* the bcc Mo(110) / about 5 Å of melt-quenched TiN / bcc Mo(110) junction, the lowest in energy of 3 small samples, listed from the bottom up, close-packed rows parallel: DFT-PBEsol (remark: the same calculation in r2SCAN missed its lab check; a learned potential made the glass; the film has reacted with the leads) rigid W_sep at the weakest rigid cut 5.41 J/m^2, relaxed separation work at the cut weakest under rigid separation 4.03 J/m^2, unrelaxed Wad, lower Mo/TiN 5.92 J/m^2, unrelaxed work of separation of the TiN/upper Mo interface 5.69 J/m^2
* the CsCl-type NiAl(110) / about 10 Å of melt-quenched Ti2ON / CsCl-type NiAl(110) junction, mean of 3 small samples, listed from the bottom up, close-packed rows parallel: DFT-r2SCAN (remark: this method missed its lab check; a learned potential made the glass) rigid W_sep at the weakest rigid cut 2.85 J/m^2, relaxed separation work at the cut weakest under rigid separation 2.11 J/m^2
* hcp Ru(0001) / melt-quenched W₂B (thickness ≈ 10 Å) / hcp Ru(0001) trilayer, energetically most favorable of 3 small supercell samples, bottom-to-top layer order, in-plane alignment with close-packed rows parallel: RPBE (remark: the same calculation in r2SCAN missed its lab check; a learned potential made the glass; the film has reacted with the leads) rigid W_sep at the weakest rigid cut 4.53 J/m^2, relaxed separation work at the cut weakest under rigid separation 4.15 J/m^2, unrelaxed Wad, lower Ru/W₂B 5.43 J/m^2, unrelaxed work of separation of the W₂B/upper Ru interface 5.02 J/m^2
* fcc Cu(111) leads across roughly 10 Å of liquid-quenched W₅Si₃, lowest-energy of 3 small supercells, listed bottom upward, close-packed rows parallel, leads in a twin relation: RPBE (remark: the same calculation in r2SCAN missed its lab check; a learned potential made the glass) rigid W_sep at the weakest rigid cut 2.32 J/m^2, relaxed separation work at the cut weakest under rigid separation 1.94 J/m^2, unrelaxed Wad, lower Cu/W₅Si₃ 2.32 J/m^2, unrelaxed work of separation of the W₅Si₃/upper Cu interface 2.73 J/m^2